Calculated properties

At the r2SCAN ΔSCF level, a Zr atom (bonded to 5 O at 2.06 to 2.33 Å and 2 N at 2.09 to 2.73 Å; bonded to the added N; 2.7 Å into the amorphous ZrO2 from the electrode's outer plane) at N on O's site (2.0 Å into the amorphous ZrO2 from the electrode's outer plane) in a stack of amorphous ZrO2 between TiN(001) electrodes with 5.2 more O per nm² (remark: atoms' shifts narrowly missed their lab check; one small model of the interface; the oxide's binding energies are probably too high) shows an EB^F(Zr 3d, solid) − EB^V(Zr 3d, ZrF4 gas) of -9.39 eV.